Simulation summary

DFT (LDA) run on Hf2ZrNbO8 in Pmm2, -2.4% biaxial strain in the (010) plane finished: unit-cell edge length a = 3.442 Å, lattice constant b = 3.594 Å, cell parameter along the c axis = 9.834 Å, density = 9.134 g/cm³, nearest-neighbor distance averaged over all atoms = 2.047 Å, minimum distance from Hf to its nearest neighbors = 2.039 Å